First-principles data

P6/mmm CoSn (0001) on top of I-42d CuPN₂ (100); r2SCAN+rVV10; shortest interatomic distance across the interface 1.90 angstrom; dipole-induced potential shift at the interface -0.70 eV